{"compound": "La2Pd3AuSb4", "space_group": "P-4m2", "system": "point defect Au_La[0], 30-site supercell, all Δμ = 0 relative to the elemental phases", "method": "rMS-RPBEl", "remark": "doubtful: it includes the strain energy of another functional's geometry", "formation energy [eV]": 4.44}
{"compound": "Cd5HgTe6", "space_group": "R3", "system": "point defect V_Cd[0] (site 1 of 3), 24-site supercell, all Δμ = 0 relative to the elemental phases", "method": "MACE-MPA-0 (machine-learned potential)", "formation energy [eV]": 1.82}
{"compound": "YbRu2Si2", "space_group": "I4/mmm", "system": "point defect V_Ru[0], 25-site supercell, all Δμ = 0 relative to the elemental phases", "method": "MACE-MPA-0 (machine-learned potential)", "formation energy [eV]": 2.17}
{"compound": "InPO4 (indium phosphate)", "space_group": "I41/amd", "system": "point defect V_P[0], 36-site supercell, all Δμ = 0 relative to the elemental phases", "method": "HSE06", "remark": "doubtful: it includes the strain energy of another functional's geometry", "formation energy [eV]": 12.88}
{"compound": "La2Y2Sn2O", "space_group": "I4/mmm", "system": "point defect V_Sn[0], 35-site supercell, all Δμ = 0 relative to the elemental phases", "method": "PBEsol", "formation energy [eV]": 3.46}
{"compound": "MgZn2Te3", "space_group": "I-4m2", "system": "point defect F_i[0], 30-site supercell, all Δμ = 0 relative to the elemental phases", "method": "PBEsol", "formation energy [eV]": -2.81}
{"compound": "Ba2WAlO6", "space_group": "I4/mmm", "system": "point defect O_i[0], 30-site supercell, all Δμ = 0 relative to the elemental phases", "method": "HSE06", "remark": "doubtful: it includes the strain energy of another functional's geometry", "formation energy [eV]": 3.75}
{"compound": "Hg2NbF6", "space_group": "P-31m", "system": "point defect V_F[0], 27-site supercell, all Δμ = 0 relative to the elemental phases", "method": "r²SCAN", "formation energy [eV]": 2.80}
{"compound": "NbSi3C4", "space_group": "Pm", "system": "point defect C_Si[0] (site 1 of 6), 32-site supercell, all Δμ = 0 relative to the elemental phases", "method": "PBEsol", "formation energy [eV]": 4.55}
{"compound": "Y8ZnTe4Se3", "space_group": "R-3m", "system": "neutral Te interstitial, 32-atom cell, from the pure elements", "method": "PET-MAD-S 1.6 (machine-learned potential)", "formation energy [eV]": 0.90}
{"compound": "Y4FeZn3", "space_group": "P4/mmm", "system": "point defect Zn_Y[0] (8-fold site), 32-site supercell, all Δμ = 0 relative to the elemental phases", "method": "PBEsol", "formation energy [eV]": 0.68}
{"compound": "InGa4NAs4", "space_group": "Cm", "system": "point defect Ga_As[0] (site 2 of 4), 30-site supercell, all Δμ = 0 relative to the elemental phases", "method": "PBEsol", "formation energy [eV]": 1.30}